DFT results

BLYP gives Te replacing Se (next to 1 Ca and 3 Mo) in CaMo₆Se₈ (#148) (site fraction 1/16) (remark: doubtful: it includes the strain energy of another functional's geometry) a ΔE_sub of 1.1 eV.
HSE predicts that P replacing Te in La₂BiTe (#166) (site fraction 1/7) has a ΔE_sub of 0.1 eV.
PET-OMat-S (machine-learned potential) gives Mo replacing Hf (site 1 of 2) in CaHf₄S₈ (#166) (site fraction 1/8) a ΔE_sub of 3.0 eV.
optB86b-vdW predicts that Sb replacing Ta in L12 TaCo₃ (#221) (site fraction 1/8) (remark: doubtful: it includes the strain energy of another functional's geometry) has a ΔE_sub of 1.5 eV.
LDA gives Sn substituting for P in Cu3PSe4 (Pmn21) (1 in 4) (remark: doubtful: it includes the strain energy of another functional's geometry) a ΔE_sub of -0.7 eV.
vdW-DF-C09 gives P replacing S (site 2 of 3) in SnPtS₃Te (#156) (site fraction 1/12) (remark: doubtful: it includes the strain energy of another functional's geometry) a ΔE_sub of 0.7 eV.
LDA gives Bi replacing Sn in Cu₂CdSnS₂Se₂ (#42) (site fraction 1/4) (remark: doubtful: it includes the strain energy of another functional's geometry) a ΔE_sub of 1.2 eV.
r²SCAN gives Sc substituting for Ti in TiTa2W5 (I4/mmm) (1 in 4) a ΔE_sub of 1.3 eV.
PET-OMat-S (machine-learned potential) predicts that Sn replacing Ta in TaNb₂Ge₆ (#21) (site fraction 1/4) has a ΔE_sub of 3.6 eV.
GGA-PBEsol predicts that Pt replacing Ru in MgSc₃Ru₂ (#123) (site fraction 1/8) has a ΔE_sub of -1.5 eV.
r²SCAN predicts that Bi replacing Te (site 2 of 4) in Ge₇SSe₂Te₄ (#8) (site fraction 1/12) has a ΔE_sub of 1.0 eV.
GGA-PBEsol gives Au replacing Zn in V₂Ir₃Zn (#123) (site fraction 1/4) a ΔE_sub of 1.2 eV.
GGA-PBEsol gives Mn replacing Fe in YFeIrSi₂ (#119) (site fraction 1/5) a ΔE_sub of 0.3 eV.
HSE predicts that In replacing Ga in TiRhPdGa (#119) (site fraction 1/8) has a ΔE_sub of 0.8 eV.
PET-OMat-S (machine-learned potential) predicts that Zr substituting for Lu in LuCuPbSe3 (Cmcm) (1 in 6) has a ΔE_sub of 1.3 eV.
GGA-PBEsol gives Zn replacing Al in Ca₃Al₂P₄ (#15) (site fraction 1/8) a ΔE_sub of 1.3 eV.
LDA predicts that Pd replacing Ir in La₂IrGe₃ (#69) (site fraction 1/4) (remark: doubtful: it includes the strain energy of another functional's geometry) has a ΔE_sub of -0.4 eV.
GGA-PBEsol gives Si replacing Al (site 1 of 3) in GaAl₃N₂As₂ (#6) (site fraction 1/12) a ΔE_sub of 1.7 eV.
HSE gives Ni replacing Cr in Rb₂CrH₅ (#123) (site fraction 1/4) (remark: not the ground state) a ΔE_sub of -0.1 eV.
GGA-PBEsol gives Pb replacing Ge (site 3 of 3) in K₂Cu₃Ge₅O₁₄ (#2) (site fraction 1/5) a ΔE_sub of 3.3 eV.
MACE-MPA-0 (machine-learned potential) predicts that Sn replacing Ge in Pt₇AlGe₂ (#139) (site fraction 1/6) has a ΔE_sub of 0.4 eV.
PET-OMat-S (machine-learned potential) gives Pb substituting for Mo in Zr6MoAg (C2/m) (1 in 4) a ΔE_sub of -0.4 eV.
PET-OMat-S (machine-learned potential) predicts that Cu replacing Au (site 1 of 3) in La₂Au₄Ga₃Si (#21) (site fraction 1/12) has a ΔE_sub of 0.6 eV.
PET-OMat-S (machine-learned potential) predicts that Ir replacing Nb in CrB-type NbB (site fraction 1/14) has a ΔE_sub of 1.7 eV.